Simulation summary

When a freestanding (-101)-oriented monoclinic ZrO2 (P21/c) thin film with a thickness of 8 cation layers (with 1 × (O replaced by 2 F) on each face per 35 Å² cell) is calculated with r2SCAN+rVV10 (remark: not checked against measurements; the k-mesh can miss a band edge), the electron affinity from the bulk CBM, averaged over both surfaces is 4.47 eV.
We ran r2SCAN+rVV10 on a t-Hf0.5Zr0.5O2 (001) slab in vacuum (P42/nmc, 5 cation layers) (indexed on a 3.6 × 3.6 × 5.2 Å cell, Hf and Zr in alternate planes, bare) (remark: not checked against measurements; the k-mesh can miss a band edge) and found that its electron affinity from the bulk CBM, averaged over both surfaces is 3.38 eV.
We ran one-shot HSE06 on r2SCAN+rVV10 orbitals and geometries on a self-supporting (011)-cut sheet of orthorhombic HfO2 (polar space group Pmn2_1, No. 31) made up of 5 layers of cations (indexed on a 3.4 × 5.1 × 3.8 Å cell, with 1 × (F⁻ added on the positive face and O replaced by F on the negative face) per 43 Å² cell) (remark: not checked against measurements; it may have no barrier to the lower form; only metastable; the k-mesh can miss a band edge) and found that its χ (bulk CBM, P⁺ surface) is 3.70 eV and its E_vac − E_CBM(bulk) at the negative polar face is 3.28 eV.